gas-phase ion-pair dissociation e⁻ + C2F5COF → CF2CF2CFO⁺ (rearranged) + F⁻ + e⁻, parent molecule: pentafluoropropionyl fluoride by B2GP-PLYP-D3(BJ)//ωB97X-D3(BJ) (remark: not checked against measurements) → thermochemical threshold energy at 0 K 10.78 eV
gas-phase dissociative electron attachment e⁻ + In(SiMe3)Cl2 → In(SiMe3)Cl⁻ + Cl by PBE0-D3(BJ)//ωB97X-D3(BJ) (remark: not checked against measurements) → thermochemical threshold energy at 0 K 2.08 eV